First-principles data

* Al5Cu2RuAgNi (space group Cm, no. 8): HSE06 ΔHf -0.33 eV atom⁻¹
* GaSe (space group P-6m2), Mg substituting for Ga (site 1 of 2), 1 in 16: rev-vdW-DF2 (remark: doubtful) total spin moment ms of the cell 0.221 μ_B, largest local magnetic moment (spin contribution) 0.024 μ_B
* Os-Ga compound OsGa2 (space group Fddd, no. 70): LAK theoretical largest gap near EF 1.082 eV, theoretical E_LUMO − E_HOMO 1.082 eV
* indium gallium telluride (InGa3Te4) (space group P63mc, no. 186), Zn substituting for Ga (Zn_Ga) (site 1 of 3), 1 in 18: LDA (remark: doubtful: it includes the strain energy of another functional's geometry) ΔE_sub 0.29 eV
* Ir2RhAl4 (space group P2/m): BEEF-vdW ΔHf -0.84 eV atom⁻¹
* YNi4Ga2Al (space group R-3m), (11-20) surface, 10.0 Å film: HSE06 theoretical bandgap 0.00 eV
* Ga2Ag2TeSe3 (space group Fmm2, no. 42): HSE06 theoretical bandgap 0.66 eV
* Ru-Pt-Al compound RuPt2Al4 (space group R-3m, no. 166): PBEsol electronic density of states near the Fermi level (within about 0.4 eV) 0.295 states/eV per atom
* Nb3S4 (space group P63/m), V substituting for Nb, 1 in 12: HSE06 ΔE_sub 0.41 eV
* AlZnSbTe (space group R3m, no. 160), (11-20) face, 6.5 Å film: PBEsol VBM depth below vacuum 5.07 eV
* SnGeBi4Se8 (space group Cm, no. 8), freestanding sheet, 1 layer: LDA (remark: doubtful) electron work function 5.60 eV
* Ni-Au-Zn compound NiAuZn3 (space group P21/m, no. 11), (010) face, 7.3 Å film: r2SCAN electron work function 4.50 eV